Simulation summary

1. slab model of the tetragonal HfO<sub>2</sub> (100) surface (P42/nmc, free-standing, 8 cation layers), clean (1×2) slab, indexed to a 3.6 Å × 3.6 Å × 5.2 Å cell: r²SCAN+rVV10 (remark: not checked against measurements; it may have no barrier to the lower form; only metastable) average net cation charge from Bader analysis in cation layer 1, counted from the termination with the higher vacuum level 2.61 e, average net cation charge from Bader analysis in cation layer 2, counted from the termination with the higher vacuum level 2.64 e, average net cation charge from Bader analysis in cation layer 3, counted from the termination with the higher vacuum level 2.68 e, average net cation charge from Bader analysis in cation layer 4, counted from the termination with the higher vacuum level 2.67 e, average net cation charge from Bader analysis in cation layer 5, counted from the termination with the higher vacuum level 2.68 e, average net cation charge from Bader analysis in cation layer 6, counted from the termination with the higher vacuum level 2.66 e
2. a free-standing (001) film of 6 cation layers cut from polar orthorhombic (Pca21) ZrO2, polar axis c, with 2 HF taken up on each face per 27 Å² cell, faces named by its polarization as cut: r²SCAN+rVV10 (remark: not checked against measurements; the film left that phase as it relaxed, and what it became depends on the search) mean Bader charge of the cations in cation layer 1 from the face the polarization points toward 2.73 e, mean Bader charge of the cations in cation layer 2 from the face the polarization points toward 2.68 e, mean Bader charge of the cations in cation layer 3 from the face the polarization points toward 2.67 e, mean Bader charge of the cations in cation layer 4 from the face the polarization points toward 2.67 e, mean Bader charge of the cations in cation layer 5 from the face the polarization points toward 2.68 e, mean Bader charge of the cations in cation layer 6 from the face the polarization points toward 2.73 e
3. vacuum-separated Hf<sub>0.5</sub>Zr<sub>0.5</sub>O<sub>2</sub> (111) slab containing 8 cation planes and constructed from the non-centrosymmetric orthorhombic structure (space group Pca2_1), polar axis c, Hf and Zr in alternate planes, in-plane lattice relaxed, with areas as cut, bare: r²SCAN+rVV10 (remark: not checked against measurements) mean Bader charge of the cations in cation layer 1 from the face the polarization points toward 2.64 e, mean Bader charge of the cations in cation layer 2 from the face the polarization points toward 2.67 e, mean Bader charge of the cations in cation layer 3 from the face the polarization points toward 2.67 e, mean Bader charge of the cations in cation layer 4 from the face the polarization points toward 2.67 e, mean Bader charge of the cations in cation layer 5 from the face the polarization points toward 2.67 e, mean Bader charge of the cations in cation layer 6 from the face the polarization points toward 2.67 e